Q: What does HISS give for an O vacancy with added 2 H near the interface of HfO2/SiO2 on Si(001) (0.1 Å into the amorphous SiO2 from interface 1, the upper (001) face of Si against SiO2) (remark: one site in one model; a metastable level in HSE06; the passivant doesn't stay bonded at the defect; the same calculation in HSE06 missed its lab check)?
A: The trap energy ET − EV for the +2/+1 transition, referenced to the Si valence band is 0.17 eV.